Computed values

crystal; system; method; remark; net growth per cycle of ruthenium at a deposition temperature of 200 °C [atoms/nm²]; net growth per cycle of ruthenium at a deposition temperature of 300 °C [atoms/nm²]; net growth per cycle of ruthenium at a deposition temperature of 400 °C [atoms/nm²]
ruthenium thermal ALD on a Ru(0001) substrate with [Ru(C6H6)(chd)] as precursor and O2 and CH3OH as first and second co-reactants; doses: 10 Pa for 2 s then 100 Pa for 10 s then 100 Pa for 10 s, with 5 s purges, chd: 1,3-cyclohexadiene; a mean-field microkinetic model on rev-vdW-DF2 (worse than guessing on published processes); "this model missed its lab check; the model has no sink for the precursor's carbon, so any that stays limits growth; self-limited growth"; 8.2; 2.1; 0.96